[harmonic transition-state theory on rev-vdW-DF2] reaction Ru(C6H6)(chd)* → Ru(chd)* + C6H6* on Ru(0001) precovered with 10.1 H per nm², 1.59 nm² cell, chd: 1,3-cyclohexadiene (remark: this method missed its lab check on clean surfaces' barriers; the search may have missed a lower arrangement of the layer; the path may rise further; any barrier to entering the layer is left out; only an estimate, as no saddle converged; may be too fast, as any rise to the separated fragments isn't counted): log10 of the reaction probability per collision from the gas (300 °C, if the layer doesn't block it) = -0.1
[HSE06 (partly with r2SCAN force constants) + T-matrix and Boltzmann transport] bixbyite indium oxide, Zn substitutional on In, indium site of C2 point symmetry, charge q = -1, scattering from mobile carriers omitted, [defect] = 1 × 10²⁶ m⁻³ (remark: the same calculation in r2SCAN missed its lab check on dopants that give free carriers): mean phonon-defect scattering rate from the mass change alone (0.5 THz) = 0.0027 ns⁻¹, mean phonon-defect scattering rate from the mass change alone (1 THz) = 0.042 ns⁻¹, mean phonon-defect scattering rate from the mass change alone (1.5 THz) = 0.21 ns⁻¹, mean phonon-defect scattering rate from the mass change alone (2 THz) = 0.67 ns⁻¹, mean phonon-defect scattering rate from the mass change alone (3 THz) = 4.1 ns⁻¹, mean phonon-defect scattering rate from the mass change alone (4 THz) = 18 ns⁻¹
[LAK on r2SCAN geometries] amorphous In-Ga-Zn oxide (In:Ga:Zn = 1:4:1), Ga atom (neighbours O at 1.79, 1.83 and 1.89 Å; H at 1.65 Å; nearest metal Ga at 3.17 Å; 1.65 Å from the defect) at an O vacancy holding one H (charge 0; as H on metal; the missing O was bonded to 2 Ga and 1 Zn; nearest metals Ga at 1.7 Å, Ga at 2.0 Å, Zn at 2.2 Å, Ga at 3.3 Å and Ga at 3.3 Å) (remark: not checked against measurements; a learned potential made the glass; it may ionize in a larger cell; the isotropic part lacks core polarization; this form is never the stable one in HSE06): isotropic ⁶⁹Ga hyperfine coupling = 705 MHz, principal ⁶⁹Ga hyperfine value (smallest in size) = 668 MHz, principal ⁶⁹Ga hyperfine value (middle in size) = 671 MHz, principal ⁶⁹Ga hyperfine value (largest in size) = 777 MHz
[ωB97M-V//ωB97X-D3(BJ)] gaseous SiH2(CH2Ph), name: (benzyl)dihydridosilicon (remark: not checked against measurements): adiabatic ionization energy (the cation is rearranged) = 6.26 eV
[r2SCAN with HSE06 band edges] gallium nitride (GaN), Ge substitutional on Ga, dopant-favourable growth limit, (Δμ_Ge, Δμ_Ga) = (0, -0.27) eV with respect to the elements (remark: not checked against measurements): formation energy with Fermi level at valence band top (charge +1) = -1.42 eV, formation energy with Fermi level in mid gap = 0.19 eV
[r2SCAN + Boltzmann transport with a constant mean free path] titanium diarsenide (TiAs₂) (Pnnm, No. 58), r2SCAN-optimized geometry with lattice parameters c < a < b (remark: this method missed its lab check; so anisotropic that a polycrystal's value can lie far from the mean): ordinary weak-field Hall coefficient at 295 K (negative if electron-like) (field along a) = -5.35 ×10⁻¹⁰ m³/C, ordinary weak-field Hall coefficient at 295 K (negative if electron-like) (field along b) = -0.846 ×10⁻¹⁰ m³/C, ordinary weak-field Hall coefficient at 295 K (negative if electron-like) (field along c) = -42.2 ×10⁻¹⁰ m³/C, ordinary weak-field Hall coefficient at 295 K (negative if electron-like) (averaged over directions) = -16.1 ×10⁻¹⁰ m³/C
[rev-vdW-DF2] CH₃CHCH₂ adsorbate on NiSi₂(111), Si-terminated: zero-point energy change on adsorption = 0.05 eV, net Bader charge on the adsorbate = -1.11 e, work function change on adsorption (one adsorbate per 1.15 nm²) = -0.31 eV, highest harmonic wavenumber of the adsorbate = 2991 cm-1
[HSE06 on r2SCAN+rVV10 geometries] (Ga,Sc):ZrO₂, tetragonal P42/nmc, 6.25% Ga plus 6.25% Sc cation-site substitution with compensating vacancies on 3.12% of O sites, fully relaxed, single Zr₂₈Ga₂Sc₂O₆₂ SQS (remark: not checked against measurements; the polar phase is strongly distorted): highest filled level relative to the polar Pca21 phase's (aligned at the anions) = -0.06 eV, lowest empty level relative to the polar Pca21 phase's (aligned at the anions) = 0.10 eV
[PBE0-D3(BJ)//ωB97X-D3(BJ)] gaseous Zn(dmae)2, name: bis(2-dimethylaminoethoxo)zinc (remark: not checked against measurements; the ion is at best metastable): anion vertical detachment energy = 0.66 eV
[HISS] interstitial O in amorphous In-Ga-Zn oxide (In:Ga:Zn = 2:3:1), at a site where it rests at charge 0 as a peroxide ion, with O bonded to Ga at 1.97 Å, In at 2.33 Å, In at 2.58 Å, and O bonded to In at 2.29 Å, In at 2.43 Å, Fermi level at the conduction band minimum, against ½O2 (remark: a learned potential made the glass; not checked against measurements, and a related check on crystals missed; one site in one model): formation energy (charge 0) = 1.17 eV, formation energy (charge -2) = -2.27 eV
[HSE06 (partly with r2SCAN force constants) + T-matrix and Boltzmann transport] corundum (alumina), C substitutional on O, 1×10²⁰ defects per cm³ in the -1 charge state, 1 unpaired spin each, without phonon-carrier scattering, isotropic average (remark: the same calculation in r2SCAN missed its lab check on dopants that give free carriers; the defect's scattering is probably a little low; leaves out scattering by the defect's spin or reorientation): lattice thermal conductivity at 300 K (with only the defect's force-constant change) = 34.8 W/(m K)
[transition-state theory on ωB97M-V//r2SCAN+rVV10] methylated a-SiO₂ (SiOCH model) with 2.8 Si-CH₃ and 1.4 OH per nm², reaction O-H* + BuCHCH2 → O-(BuCHCH2·H)* (BuCHCH2 = 1-hexene), at a gas pressure of 10 Pa, in a 1.45 nm² simulation cell (remark: r2SCAN+rVV10 missed its lab check on sticking probabilities; one patch of a glass that a learned potential made; the slab may have a lower form): log10 of the net rate per site in s⁻¹, ignoring competing reactions (150 °C) = -16.9, log10 of the net rate per site in s⁻¹, ignoring competing reactions (250 °C) = -14.0, log10 of the net rate per site in s⁻¹, ignoring competing reactions (350 °C) = -11.9, log10 of the net rate per site in s⁻¹, ignoring competing reactions (450 °C) = -10.4